Calculated properties

vdW-DF-cx predicts that a neutral B interstitial in YPd2Sb (space group P63/mmc) (32-atom cell) has a density of states within about 0.4 eV of the Fermi energy of 0.523 states/eV per atom.
HISS predicts that neutral H in an interstitial position in Sr2Au6AgZn intermetallic (space group C2/m, #12) (periodic cell with 30 atoms) has a density of states within about 0.4 eV of the Fermi energy of 0.274 states/eV per atom.
BEEF-vdW predicts that Sc2TiPt9 intermetallic (space group P4/mmm, #123) has a density of states within about 0.4 eV of the Fermi energy of 0.525 states/eV per atom.
HSE06 hybrid DFT predicts that a Sn-for-Al substitution in Sr3NiAl3Ge2 (strontium nickel aluminum germanide) (space group P-62m, #189) (Sn doping level: 5.56%) has a density of states within about 0.4 eV of the Fermi energy of 0.315 states/eV per atom.
r2SCAN+rVV10 predicts that a Cr-for-Fe substitution (12-fold site) in Fe6Ga2N (iron gallium nitride) (space group P4/mmm, #123) (1 of 24 replaced) (remark: doubtful: the run may have ended in a false, metastable or unconverged electronic or spin state) has a density of states within about 0.4 eV of the Fermi energy of 0.638 states/eV per atom, a spin polarization P close to the Fermi level of -36.49 %, a net spin magnetisation per cell of 59.22 Bohr magnetons and a highest spin magnetic moment among all atomic sites of 2.776 Bohr magnetons.
HSE06 hybrid DFT gives Au2Ag4In3Sn intermetallic (space group Amm2, #38) a density of states within about 0.4 eV of the Fermi energy of 0.250 states/eV per atom.
optB88-vdW predicts that a Ni-for-Zn substitution (next to 7 Ag, 2 Au and 3 Zn) in Au2Ag5Zn4 intermetallic (space group C2/m, #12) (1 of 12 replaced) has a density of states within about 0.4 eV of the Fermi energy of 0.291 states/eV per atom.
GGA-PBEsol predicts that MgZr3 intermetallic (space group Fmmm, #69) has a density of states within about 0.4 eV of the Fermi energy of 0.960 states/eV per atom, a Voigt–Reuss–Hill shear modulus of 44.99 GPa, a modulus of elasticity (Hill average) of 114.9 GPa, a Poisson's ratio νH in the Hill approximation of 0.277, a longitudinal acoustic velocity (polycrystalline average) of 5.045 km/s and an aggregate shear-wave velocity VS of 2.800 km/s.
HSE06 hybrid DFT predicts that Sb substituting for As (site 3 of 3) in Ba2Au3CuAs4 (space group C222) (1 in 12) has a density of states within about 0.4 eV of the Fermi energy of 0.304 states/eV per atom.
r2SCAN+SOC gives a neutral Te antisite on the Sb site in SnY8Sb3Te4 (space group R-3m, #166) (periodic cell with 32 atoms) a density of states within about 0.4 eV of the Fermi energy of 0.376 states/eV per atom.
HSE06 hybrid DFT gives ordered TaMo0.5W0.5SiC3 (space group Cm, #8) a density of states within about 0.4 eV of the Fermi energy of 0.260 states/eV per atom and an enthalpy of mixing ΔH_mix from the P3m1 end members TaMoSiC3 and TaWSiC3 of -4.292 meV per atom.
HISS gives FeAuZn (space group P4/nmm) a density of states within about 0.4 eV of the Fermi energy of 0.298 states/eV per atom, a spin polarization P close to the Fermi level of -25.66 % and a highest spin magnetic moment among all atomic sites of 3.234 Bohr magnetons.
GGA-PBEsol predicts that Sr2MgGa3Sn4 intermetallic (space group P-4m2, #115) has a density of states within about 0.4 eV of the Fermi energy of 0.375 states/eV per atom.
v2-sregTM predicts that a neutral missing Ag atom in TiAgAl2 intermetallic (space group I-4m2, #119) (periodic cell with 36 atoms) has a density of states within about 0.4 eV of the Fermi energy of 0.800 states/eV per atom.
GGA-PBEsol predicts that RuCo2Ni3Al6 intermetallic (space group P2/m, #10) has a density of states within about 0.4 eV of the Fermi energy of 0.432 states/eV per atom, a spin polarization P close to the Fermi level of 3.97 %, a Voigt–Reuss–Hill shear modulus of 91.11 GPa, a modulus of elasticity (Hill average) of 234.9 GPa, a highest spin magnetic moment among all atomic sites of 0.270 Bohr magnetons and a Poisson's ratio νH in the Hill approximation of 0.289.
HSE06 hybrid DFT predicts that a Sn-for-Al substitution in HfCu2Al intermetallic (space group P6_3/mmc, #194) (1 of 8 replaced) has a density of states within about 0.4 eV of the Fermi energy of 0.263 states/eV per atom.
r2SCAN meta-GGA predicts that a neutral As-on-Al antisite in In5AlAs6 (space group P-1) (48-atom cell) has a density of states within about 0.4 eV of the Fermi energy of 0.456 states/eV per atom.
GGA-PBEsol predicts that a neutral missing Rh atom (5-fold site) in MgLa2Rh3Ge4 (magnesium lanthanum rhodium germanide) (space group P-4m2, #115) (periodic cell with 30 atoms) has a density of states within about 0.4 eV of the Fermi energy of 0.619 states/eV per atom.
BLYP predicts that ZrNi3Ge2 (space group P63/mmc) has a density of states within about 0.4 eV of the Fermi energy of 0.641 states/eV per atom.
rev-vdW-DF2 gives a neutral missing Rh atom in LaRhGa6 intermetallic (space group P4/mmm, #123) (periodic cell with 32 atoms) a density of states within about 0.4 eV of the Fermi energy of 0.336 states/eV per atom.
GGA-PBEsol predicts that a Sb-for-Ge substitution (site 1 of 4) in Ge4Si5C3 (space group P3m1, #156) (1 of 12 replaced) has a density of states within about 0.4 eV of the Fermi energy of 0.158 states/eV per atom.
r2SCAN meta-GGA gives the neutral Zr self-interstitial in Zr4CO (space group Pnc2, #30) (periodic cell with 24 atoms) a density of states within about 0.4 eV of the Fermi energy of 0.584 states/eV per atom.
r2SCAN+D3(BJ)-ATM gives HfPd9Sn2 intermetallic (space group P4/mmm, #123) a density of states within about 0.4 eV of the Fermi energy of 0.224 states/eV per atom.
MS-B86bl predicts that PdAl2 (space group Fm-3m) has a density of states within about 0.4 eV of the Fermi energy of 0.378 states/eV per atom.
r2SCAN meta-GGA predicts that a neutral missing W atom (next to 4 Nb and 4 W) in NbW3 intermetallic (space group Fm-3m, #225) (periodic cell with 32 atoms) has a density of states within about 0.4 eV of the Fermi energy of 0.518 states/eV per atom.
vdW-DF-cx predicts that SrLa2Sn2 intermetallic (space group P4/mbm, #127) has a density of states within about 0.4 eV of the Fermi energy of 0.807 states/eV per atom.
HISS gives Mo2As2P (space group Cm) a density of states within about 0.4 eV of the Fermi energy of 0.221 states/eV per atom and an enthalpy of mixing ΔH_mix from the C2/m end members Mo2P3 and Mo2As3 of 7.020 meV per atom.
r2SCAN meta-GGA gives Rh5Pt2 intermetallic (space group I4/mmm, #139) a density of states within about 0.4 eV of the Fermi energy of 1.396 states/eV per atom.
HSE12s predicts that a Cl-for-O substitution (next to 2 Bi) in Bi4BaO6Br2 (space group I4/mmm, #139) (1 of 12 replaced) (remark: doubtful) has a density of states within about 0.4 eV of the Fermi energy of 0.075 states/eV per atom.
MS-B86bl predicts that a Sr-for-Nb substitution in A15 niobium-tin (space group Pm-3n, #223) (1 of 24 replaced) has a density of states within about 0.4 eV of the Fermi energy of 1.021 states/eV per atom.
mBEEF predicts that a W-for-Zr substitution in ZrNi2Si2 (zirconium nickel silicide) (space group P4/nmm, #129) (1 of 8 replaced) has a density of states within about 0.4 eV of the Fermi energy of 0.457 states/eV per atom.
HISS gives Sr2Rh4Sn3Sb (space group C222) a density of states within about 0.4 eV of the Fermi energy of 0.381 states/eV per atom.